formula & method & remark & electron barrier [eV] & hole barrier [eV] & expt. \\
\hline
B3 AlSb(100) with a hexagonal Ti(0001) overlayer, coincidence cell 4 & r2SCAN+rVV10 with HSE06 band edges & this method failed a lab check: a barrier's change between two metals on one substrate & 0.933 & 0.621 & Ti on AlSb: Schottky barrier for holes = 0.53 eV (p-type) \\
P6/mmm YbSi2(10-11) on F-43m ZnS(110) & r2SCAN+rVV10 with HSE06 band edges & this method failed a lab check: a barrier's change between two metals on one substrate & 1.58 & 1.82 & - \\
trigonal Si$_{3}$N$_{4}$(10$\bar{1}$0) with a cubic V$_{3}$Sn(110) overlayer & r2SCAN+rVV10 with HSE06 band edges & this method failed a lab check: a barrier's change between two metals on one substrate & 3.39 & 2.76 & - \\
B1 MgO(100) with a cubic LaTe(100) overlayer & r2SCAN+rVV10 with HSE06 band edges & this method failed a lab check: a barrier's change between two metals on one substrate & 2.41 & 4.28 & - \\